| crystal | case | method | remark | result |
|---|---|---|---|---|
| acid dissociation [VOCl(OH)(H₂O)₃]⁺ ⇌ [VO₂Cl(H₂O)₃] + H⁺ in water | - | ωB97M-V/SMD//B3LYP-D4 with 12 explicit outer waters plus a DLPNO-CCSD(T) correction found without them | the same calculation in ωB97M-V/SMD missed its lab check; the method's mean absolute error on like measurements is 1.9 log units | pKa value at 25 °C -5.1 |
| acid dissociation equilibrium H₂O₂ ⇌ H⁺ + HO₂⁻ in aqueous solution | ligand, in any protonation state: peroxide | PBE0-D3(BJ)/SMD//B3LYP-D4 with no outer waters and a literature proton hydration energy | the same calculation in ωB97M-V/SMD missed its lab check; the method's mean absolute error on like measurements is 3.8 log units | pKa value at 25 °C 19.9 |
| conversion of aqueous [La(OH)(H₂O)₇]²⁺ to [La(OH)₂(H₂O)₅]⁺ and H⁺ accompanied by loss of one H₂O | - | LC-ωPBE-D3(BJ)/SMD//B3LYP-D4 with no outer waters and a literature proton hydration energy | the same calculation in ωB97M-V/SMD missed its lab check; the method's mean absolute error on like measurements is 4.1 log units | pKa value at 25 °C 14.4 |
| the aqueous equilibrium [Sc(NH3)(H2O)7]³⁺ ⇌ [Sc(NH3)(OH)(H2O)4]²⁺ + 2 H2O + H⁺ | - | PBE0-D3(BJ)/SMD//B3LYP-D4 with no outer waters and a literature proton hydration energy | the same calculation in ωB97M-V/SMD missed its lab check; the method's mean absolute error on like measurements is 4.1 log units | pKa value at 25 °C -3.4 |
| acid dissociation [In(OH)₂(H₂O)₄]⁺ ⇌ [In(OH)₃(H₂O)₃] + H⁺ in water | - | LC-ωPBE-D3(BJ)/SMD//B3LYP-D4 with no outer waters and a literature proton hydration energy | the same calculation in ωB97M-V/SMD missed its lab check; the method's mean absolute error on like measurements is 4.1 log units | pKa value at 25 °C 8.6 |
| reaction CH₆N⁺(aq) ⇌ CH₅N(aq) + H⁺(aq) | ligand, in any protonation state: methylamine | ωB97M-V/SMD//B3LYP-D4 with no outer waters and a literature proton hydration energy | this method missed its lab check; the method's mean absolute error on like measurements is 3.0 log units | pKa value at 25 °C 7.5; standard Gibbs free energy of reaction at 25 °C 42.7 kJ mol⁻¹ |
| ionization of [Fe(OH)(H₂O)₅]²⁺ in water to H⁺ and the conjugate base [Fe(OH)₂(H₂O)₄]⁺ | - | ωB97M-V/C-PCM//B3LYP-D4 with no outer waters and a literature proton hydration energy | the same calculation in ωB97M-V/SMD missed its lab check | pKa value at 25 °C -3.3 |
| the aqueous equilibrium [In(C2H6O7P2)(H2O)4]⁺ ⇌ [In(C2H6O7P2)(OH)(H2O)3] + H⁺ | ligand, in any protonation state: 1-hydroxyethane-1,1-diphosphonate | r2SCAN-D4/SMD//B3LYP-D4 with 12 explicit outer waters | the same calculation in ωB97M-V/SMD missed its lab check; the method's mean absolute error on like measurements is 2.6 log units | pKa value at 25 °C 5.0 |
| aqueous-phase deprotonation step [MnF₂(H₂O)₄] → [MnF₂(OH)(H₂O)₃]⁻ + H⁺ | - | PBE0-D3(BJ)/SMD//B3LYP-D4 with 12 explicit outer waters | the same calculation in ωB97M-V/SMD missed its lab check; the method's mean absolute error on like measurements is 2.2 log units | pKa value at 25 °C 9.5 |
| aqueous-phase deprotonation step [MoO₂(C₂O₄)(H₂O)₂] → [MoO₂(C₂O₄)(OH)(H₂O)]⁻ + H⁺ | ligand, in any protonation state: oxalate | r2SCAN-D4/SMD//B3LYP-D4 with 12 explicit outer waters | the same calculation in ωB97M-V/SMD missed its lab check; the method's mean absolute error on like measurements is 2.6 log units | pKa value at 25 °C -2.6 |
| the aqueous equilibrium [FeCl2(H2O)4]⁺ ⇌ [FeCl2(OH)(H2O)2] + H2O + H⁺ | - | ωB97M-V/SMD//B3LYP-D4 with no outer waters and a literature proton hydration energy | this method missed its lab check; the method's mean absolute error on like measurements is 4.1 log units | pKa value at 25 °C -1.3; standard Gibbs free energy of reaction at 25 °C -7.2 kJ mol⁻¹ |
| aqueous-phase deprotonation step [SnF₂(H₂O)] → [SnF₂(OH)]⁻ + H⁺ | - | ωB97M-V/SMD//B3LYP-D4 with no outer waters and a literature proton hydration energy | this method missed its lab check; the method's mean absolute error on like measurements is 4.1 log units | pKa value at 25 °C 4.1; standard Gibbs free energy of reaction at 25 °C 23.2 kJ mol⁻¹ |
| ionization of [Ni(C₂H₃N₃)(H₂O)₅]²⁺ in water to H⁺ and the conjugate base [Ni(C₂H₂N₃)(H₂O)₅]⁺ | ligand, in any protonation state: 1,2,4-triazole | r2SCAN-D4/SMD//B3LYP-D4 with 12 explicit outer waters | the same calculation in ωB97M-V/SMD missed its lab check; the method's mean absolute error on like measurements is 2.6 log units | pKa value at 25 °C 3.7 |
| reaction [Ge(OH)₅]⁻ + H₂O ⇌ [Ge(OH)₆]²⁻ + H⁺ in aqueous solution | - | PBE0-D3(BJ)/SMD//B3LYP-D4 with no outer waters and a literature proton hydration energy | the same calculation in ωB97M-V/SMD missed its lab check; the method's mean absolute error on like measurements is 4.1 log units | pKa value at 25 °C 22.8 |
| aqueous-phase deprotonation step [AsCl(OH)₂] → [AsOCl(OH)]⁻ + H⁺ | - | LC-ωPBE-D3(BJ)/SMD//B3LYP-D4 with no outer waters and a literature proton hydration energy | the same calculation in ωB97M-V/SMD missed its lab check; the method's mean absolute error on like measurements is 4.1 log units | pKa value at 25 °C 10.6 |
| loss of H⁺ and H₂O from [Cd(HO₂)(H₂O)₅]⁺ to give [Cd(H₂O₂)(OH)₂(H₂O)₂] in water | ligand, in any protonation state: peroxide | LC-ωPBE-D3(BJ)/SMD//B3LYP-D4 with no outer waters and a literature proton hydration energy | the same calculation in ωB97M-V/SMD missed its lab check; the method's mean absolute error on like measurements is 4.1 log units; a structure keeps a stray imaginary mode | pKa value at 25 °C 11.2 |
| the aqueous equilibrium [Co(C2H5O7P2)(H2O)4]⁻ ⇌ [Co(C2H4O7P2)(H2O)4]²⁻ + H⁺ | ligand, in any protonation state: 1-hydroxyethane-1,1-diphosphonate | r2SCAN-D4/SMD//B3LYP-D4 with no outer waters and a literature proton hydration energy | the same calculation in ωB97M-V/SMD missed its lab check; the method's mean absolute error on like measurements is 4.0 log units | pKa value at 25 °C 10.2 |
| the aqueous equilibrium [GeF(OH)3(H2O)] ⇌ [GeF(OH)4]⁻ + H⁺ | - | ωB97M-V/SMD//B3LYP-D4 with 12 explicit outer waters | this method missed its lab check; the method's mean absolute error on like measurements is 1.6 log units | pKa value at 25 °C 5.7; standard Gibbs free energy of reaction at 25 °C 32.5 kJ mol⁻¹ |
| conversion of aqueous [Ru(C₂H₇O₇P₂)(H₂O)₅]²⁺ to [Ru(C₂H₆O₇P₂)(H₂O)₄]⁺ and H⁺ accompanied by loss of one H₂O | ligand, in any protonation state: 1-hydroxyethane-1,1-diphosphonate | LC-ωPBE-D3(BJ)/SMD//B3LYP-D4 with no outer waters and a literature proton hydration energy | the same calculation in ωB97M-V/SMD missed its lab check; the method's mean absolute error on like measurements is 4.1 log units | pKa value at 25 °C -6.4 |
| dissociation of [Ni(C₆H₅O₇)(H₂O)₃]⁻ into [Ni(C₆H₅O₇)(OH)(H₂O)₂]²⁻ and H⁺ in water | ligand, in any protonation state: citrate | r2SCAN-D4/SMD//B3LYP-D4 with 12 explicit outer waters | the same calculation in ωB97M-V/SMD missed its lab check; the method's mean absolute error on like measurements is 2.6 log units | pKa value at 25 °C 9.1 |
| dissociation of aqueous [Ta(C₄H₄O₆)(OH)₃(H₂O)] into [Ta(C₄H₃O₆)(OH)₃]⁻, H⁺ and H₂O | ligand, in any protonation state: L-tartrate | PBE0-D3(BJ)/SMD//B3LYP-D4 with no outer waters and a literature proton hydration energy | the same calculation in ωB97M-V/SMD missed its lab check; the method's mean absolute error on like measurements is 4.1 log units | pKa value at 25 °C 1.1 |
| the aqueous equilibrium [Ru(C4H4O6)(H2O)4]⁺ ⇌ [Ru(C4H3O6)(H2O)3] + H2O + H⁺ | ligand, in any protonation state: L-tartrate | PBE0-D3(BJ)/SMD//B3LYP-D4 with 12 explicit outer waters | the same calculation in ωB97M-V/SMD missed its lab check; the method's mean absolute error on like measurements is 2.2 log units | pKa value at 25 °C 1.3 |
| acid dissociation [Ni(C₄H₄O₆)(H₂O)₅] ⇌ [Ni(C₄H₃O₆)(H₂O)₃]⁻ + H⁺ + 2 H₂O in water | ligand, in any protonation state: L-tartrate | ωB97M-V/SMD//B3LYP-D4 with no outer waters and a literature proton hydration energy | this method missed its lab check; the method's mean absolute error on like measurements is 4.1 log units | pKa value at 25 °C 8.8; standard Gibbs free energy of reaction at 25 °C 50.4 kJ mol⁻¹ |
| C₂H₇O₇P₂⁻ = C₂H₆O₇P₂²⁻ + H⁺ in water | ligand, in any protonation state: 1-hydroxyethane-1,1-diphosphonate | ωB97M-V/SMD//B3LYP-D4 with no outer waters and a literature proton hydration energy | this method missed its lab check; the method's mean absolute error on like measurements is 3.0 log units | pKa value at 25 °C 4.6; standard Gibbs free energy of reaction at 25 °C 26.5 kJ mol⁻¹ |
| acid dissociation [Au(OH)₂(H₂O)₂]⁺ ⇌ [Au(OH)₃(H₂O)] + H⁺ in water | - | ωB97M-V/SMD//B3LYP-D4 with 12 explicit outer waters | this method missed its lab check; the method's mean absolute error on like measurements is 1.6 log units | pKa value at 25 °C 2.3; standard Gibbs free energy of reaction at 25 °C 12.9 kJ mol⁻¹ |
| ionization of [Ru(H₂PO₄)(H₂O)₅]²⁺ in water to H⁺ and the conjugate base [Ru(HPO₄)(H₂O)₅]⁺ | ligand, in any protonation state: phosphate | PBE0-D3(BJ)/SMD//B3LYP-D4 with 12 explicit outer waters | the same calculation in ωB97M-V/SMD missed its lab check; the method's mean absolute error on like measurements is 2.2 log units | pKa value at 25 °C -0.3 |
| ionization of [Ru(NH₃)₅(H₂O)]²⁺ in water to H⁺ and the conjugate base [Ru(NH₃)₅(OH)]⁺ | - | r2SCAN-D4/SMD//B3LYP-D4 with 12 explicit outer waters | the same calculation in ωB97M-V/SMD missed its lab check; the method's mean absolute error on like measurements is 2.6 log units | pKa value at 25 °C 6.8 |
| the aqueous equilibrium [Co(C2H6O7P2)(H2O)4] ⇌ [Co(C2H5O7P2)(H2O)4]⁻ + H⁺ | ligand, in any protonation state: 1-hydroxyethane-1,1-diphosphonate | ωB97M-V/SMD//B3LYP-D4 with no outer waters and a literature proton hydration energy | this method missed its lab check; the method's mean absolute error on like measurements is 4.1 log units | pKa value at 25 °C 3.9; standard Gibbs free energy of reaction at 25 °C 22.5 kJ mol⁻¹ |
| loss of H⁺ and H₂O from [Cu(CH₂N₅)(H₂O)₅]⁺ to give [Cu(CH₂N₅)(OH)(H₂O)₃] in water | ligand, in any protonation state: 5-aminotetrazolate | ωB97M-V/SMD//B3LYP-D4 with no outer waters and a literature proton hydration energy | this method missed its lab check; the method's mean absolute error on like measurements is 4.1 log units | pKa value at 25 °C 5.0; standard Gibbs free energy of reaction at 25 °C 28.7 kJ mol⁻¹ |
| reaction [In(C₃H₄N₂)(H₂O)₅]³⁺ ⇌ [In(C₃H₄N₂)(OH)(H₂O)₄]²⁺ + H⁺ in aqueous solution | ligand, in any protonation state: pyrazole | ωB97M-V/SMD//B3LYP-D4 with no outer waters and a literature proton hydration energy | this method missed its lab check; the method's mean absolute error on like measurements is 4.1 log units; a structure keeps a stray imaginary mode | pKa value at 25 °C -2.6; standard Gibbs free energy of reaction at 25 °C -14.9 kJ mol⁻¹ |
| aqueous-phase deprotonation step [Sb(C₂O₄)(OH)(H₂O)] → [Sb(C₂O₄)(OH)₂]⁻ + H⁺ | ligand, in any protonation state: oxalate | r2SCAN-D4/SMD//B3LYP-D4 with 12 explicit outer waters | the same calculation in ωB97M-V/SMD missed its lab check; the method's mean absolute error on like measurements is 2.6 log units | pKa value at 25 °C 1.9 |
| dissociation of [Ir(OH)₄(H₂O)₂]⁻ into [Ir(OH)₅(H₂O)]²⁻ and H⁺ in water | - | PBE0-D3(BJ)/SMD//B3LYP-D4 with 12 explicit outer waters | the same calculation in ωB97M-V/SMD missed its lab check; the method's mean absolute error on like measurements is 2.2 log units | pKa value at 25 °C 9.8 |